* AlN (P63mc), ordered Mn-for-Al substitution (1 per 8 Al sites), wurtzite, charge-neutral Al7MnN8 supercell, space group P3m1, (10-10)[-12-10] shear, other stress components relaxed: r2SCAN meta-GGA energy increase ΔE relative to the unsheared crystal at 1.4% shear strain 0.5 meV atom⁻¹, energy increase ΔE relative to the unsheared crystal at 3.5% shear strain 3.2 meV atom⁻¹, energy increase ΔE relative to the unsheared crystal at 7% shear strain 13.8 meV atom⁻¹, energy increase ΔE relative to the unsheared crystal at 10.5% shear strain 32.2 meV atom⁻¹, energy increase ΔE relative to the unsheared crystal at 14% shear strain 57.6 meV atom⁻¹, energy increase ΔE relative to the unsheared crystal at 17.5% shear strain 88.3 meV atom⁻¹
* SiF3I on Si-terminated MnP-type RhSi(011), axes b < a < c: RPBE//rev-vdW-DF2 (remark: the same calculation in rev-vdW-DF2 missed its lab check) energy of adsorption (negative = exothermic) 0.21 eV, formation energy ΔE_f with respect to gaseous HF, SiH4, HI and H2 -3.77 eV
* a-In–Ga–Zn–O with cation ratio In:Ga:Zn = 1:2:1, In atom (bonded to 5 O and 1 H; to 6 O without the defect; 2.02 Å from the defect) at an O vacancy holding one H (charge +1; as H on metal; the missing O was bonded to 1 In, 2 Ga and 1 Zn; nearest metals Ga at 1.8 Å, In at 2.0 Å, Ga at 2.5 Å, Zn at 2.6 Å and Ga at 3.7 Å): LAK on r2SCAN geometries (remark: such values missed their lab check, which had only other elements; a learned potential made the glass) ¹¹⁵In quadrupole coupling C_Q (eQV_zz/h) 90 MHz
* amorphous Ta2O5 with 4.7 OH/nm², reaction O-H* + Ru(EtCp)2 → O-Ru(EtCp)* + EtCpH (Ru(EtCp)2 = bis(ethylcyclopentadienyl)ruthenium) at a full inhibitor layer of butylphosphonic acid (bound by BuPO3H2 + OH* → PC4H10O3* + H2O; 4.7 per nm²), less one molecule per cell,, supercell area 1.27 nm², p_gas = 10 Pa: transition-state theory on rev-vdW-DF2//r2SCAN+rVV10 (remark: not checked against measurements; from a constrained structure, not a true saddle; one patch of a glass that a learned potential made; the reference layer relaxed to a lower form; the slab has a lower form; with estimated vibrations) log10 of the first-order rate constant for reaction of the adsorbed species, in s⁻¹, at 250 °C -19.4
* gas-phase reaction Lu(OMe)3 → Lu(OMe)2 + OMe: CCSD(T)//PBE0-D3(BJ) (remark: not checked against measurements) bond dissociation enthalpy, ΔH_298 446.7 kJ mol⁻¹
* InMe3 adsorbed on fluorinated monoclinic ZrO2(-111), with 18.0 F per nm², molecular adsorption, coverage 0.75 nm⁻²: r2SCAN+rVV10 (remark: not checked against measurements; partly dissociated, with a bond stretched by over 18%; the surface is metastable, as it has a lower form; at best metastable, as a reacted form is lower in r2SCAN+rVV10; a bond of the surface opens) adsorption energy, defined as E(adsorbate/surface) − E(surface) − E(free adsorbate) -0.80 eV
* bilayer 3R-WSe2 with stacking sequence AbA-BcB from bottom to top, bottom-up stacking notation, uppercase anions: optB86b-vdW (remark: not checked against measurements) potential step (top vacuum minus bottom vacuum) -50.8 mV, interlayer shear mode of rigid layers 14.6 1/cm, interlayer breathing frequency ω_LB in the rigid-layer model 25.0 1/cm, VB1–VB2 splitting at K 58 meV, average electrostatic potential at the top-layer atoms relative to the bottom-layer atoms -48.7 mV
* amorphous Al2O3 on amorphous In3GaZn2O8, Zn atom (bonded to 3 O at 1.86 to 2.05 Å; 2.5 Å from the defect's centre; 1.9 Å into the amorphous In3GaZn2O8 from the interface) at an O vacancy with added F (charge +1; 2.6 Å into the amorphous In3GaZn2O8 from the interface) in a stack: r2SCAN ΔSCF on HSE06 geometries (remark: atoms' shifts narrowly missed their lab check; one small model of the interface) Zn 2p binding energy shift relative to the average inside the defect-free amorphous In3GaZn2O8 0.78 eV
* gas-phase reaction MgCp(NHMe) → MgCp + NHMe: a collision-limit estimate on CCSD(T)//PBE0-D3(BJ) (remark: not checked against measurements) log10 k_∞ (s⁻¹), upper bound, 200 °C -16.7, log10 k_∞ (s⁻¹), upper bound, 300 °C -10.7, log10 k_∞ (s⁻¹), upper bound, 400 °C -6.4
* gas-phase reaction SnH3(iBu) → SnH3 + iBu: PBE0-D3(BJ) bond dissociation enthalpy, ΔH_298 264.0 kJ mol⁻¹, ΔS(298 K, 1 bar) for the reaction 170 J/(mol K)
* gas-phase dissociative electron attachment e⁻ + InMe(Me-amd) → InMe⁻ + Me-amd, Me-amd: N,N'-dimethylacetamidinato: r2SCAN-D4//ωB97X-D3(BJ) (remark: not checked against measurements) minimum energy thermochemically required for the reaction at 0 K 1.67 eV
* gas-phase dissociative electron attachment e⁻ + AlMe3(C2H4) → AlMe2(C2H4) + CH3⁻: CCSD(T)//ωB97X-D3(BJ) (remark: not checked against measurements) minimum energy thermochemically required for the reaction at 0 K 2.69 eV
* amorphous SiO2 with 4.1 OH/nm², reaction C4H11O2Si* + H* → C4H10 + H2O2Si* at a full inhibitor layer of butyltrihydroxysilane (bound by Si(nBu)(OH)3 + H* → SiC4H11O2* + H2O; 2.8 per nm²), cell footprint 1.45 nm²: transition-state theory on optB88-vdW//r2SCAN+rVV10 (remark: r2SCAN+rVV10 missed its lab check on layers' densities and losses; a higher saddle may lie on the way; one patch of a glass that a learned potential made; the slab has a lower form; with estimated vibrations) log10(net TOF / s⁻¹) at 150 °C, without competing reactions -17.5, log10(net TOF / s⁻¹) at 250 °C, without competing reactions -11.7, log10(net TOF / s⁻¹) at 350 °C, without competing reactions -7.7, log10(net TOF / s⁻¹) at 450 °C, without competing reactions -4.9
* reaction of the silicon oxynitride model cluster SiF3-OSi(NH2)3 with aqueous OH⁻ to break the Si–O bond, 3 added explicit waters, c(etchant) = 1 mol/L, along the associative path: LC-ωPBE-D3(BJ)/SMD//B3LYP-D4 (remark: this method missed its lab check) Gibbs free energy change from the separated reactants to the product complex at 25 °C -55.6 kJ mol⁻¹
* amorphous SiO2/amorphous InGaZnO4 heterostructure, O atom (bonded to 2 Si at 1.59 to 1.63 Å with an angle of 158°; 2.9 Å from the defect's centre; 1.8 Å into the amorphous SiO2 from the interface) at an O vacancy with added Cl (charge +1; 0.6 Å into the amorphous InGaZnO4 from the interface) in a stack: HSE06 ΔSCF (remark: atoms' shifts narrowly missed their lab check; one small model of the interface; includes a wider rearrangement of the stack) O 1s chemical shift relative to the same atom in the absence of the defect 0.55 eV
* rutile SnO2 (P42/mnm), Y on Sn's site, in its lowest form at each charge: HSEsol (remark: not checked against measurements) relaxation volume of the defect with charge 0 10.3 Å³